compound; symmetry; theory; result
Ta2NbFe3; P4/mmm; r2SCAN; "unscreened free-electron (Drude) plasma energy 5.18 eV; unscreened plasma energy (minimum over polarisation directions) 4.79 eV; position of the lowest plasmon resonance 20.71 eV; solar absorptance of an opaque sample 41 %; visible light transmittance of a 10 nm film 19 %; width of the hyperbolic region 0.00 eV"
Ca4Al2Sn5; P2/m; r2SCAN; "reflectance at 450 nm 51 %; reflectance at 550 nm 54 %; reflectance at 633 nm 55 %; reflectance at 650 nm 54 %"
Sr2AlO3Cl; P4/nmm; r2SCAN; formation energy per atom -3.1 eV/atom
Sc3NiIr2Sn3; P-62m; r2SCAN; "unscreened free-electron (Drude) plasma energy 2.68 eV; unscreened plasma energy (minimum over polarisation directions) 1.83 eV; position of the lowest plasmon resonance 16.13 eV; solar absorptance of an opaque sample 47 %; visible light transmittance of a 10 nm film 25 %; width of the hyperbolic region 0.00 eV"
Ag2HgSnTe4; I-42m; r2SCAN+rVV10; "rigidity modulus 12.6 GPa; elastic modulus (E) 34.5 GPa; ν 0.37; density 6.51 g/cm^3; bulk modulus −V(∂P/∂V) 44.2 GPa; universal elastic anisotropy index 1.1"
YMgCu2Si2; P-3m1; r2SCAN; "Bader partial charge averaged over Y sites 1.68 e; Bader partial charge averaged over Mg sites 1.63 e; Bader partial charge averaged over Cu sites -0.66 e; Bader partial charge averaged over Si sites -1.00 e"
Tl2PbS3; Immm; r2SCAN+rVV10; density of states at the Fermi level with spin-orbit coupling 0.39 per eV per atom
Sc2VInN; P4/mmm; r2SCAN; ρ × λ (worst axis) 30.5 ×10⁻¹⁶ Ω m²
Hf6Al6N; Fd-3m; r2SCAN; "elastic constant C11 282 GPa; elastic constant C12 63.9 GPa; elastic constant C44 88.7 GPa"
Na2ThUSe4; P2/m; r2SCAN+rVV10; volume per atom 26 A^3/atom
La2ScPt4Al3; P-4m2; r2SCAN; "interband contribution to ε_2 at 0.5 eV 77; interband contribution to ε_2 at 0.75 eV 46; interband contribution to ε_2 at 1 eV 32; interband contribution to ε_2 at 1.25 eV 25; interband contribution to ε_2 at 1.5 eV 16; interband contribution to ε_2 at 2 eV 14"
Mg6AgIn2; P-62m; r2SCAN; "color coordinate L* 92; CIELAB red-green coordinate a* 1; CIELAB yellow-blue coordinate b* -1; C* 1"
ordered Mg0.25Hg0.25Cd0.5S; I-42m; r2SCAN+rVV10; "Pugh's ratio B/G 3.78; longitudinal speed of sound 4.14 km s⁻¹; S-wave velocity V_S 1.83 km s⁻¹; average sound velocity 2.06 km s⁻¹; θ_Debye 212 K; κ_min 0.51 W/m·K"
tetragonal strontium zirconium oxide; -; r2SCAN; "electron effective mass in the ab plane 0.89 m0; m_e*[001] 0.50 m0"
Rh2ZrAl; I4/mmm; r2SCAN; average interband ε₂ between 800 and 2500 nm 17
Cs2AgYF6; Fm-3m; r2SCAN; "2p orbital population per F atom (occupied states) 5.7; centroid of the occupied F 2p PDOS (E_VBM = 0) -3.51 eV"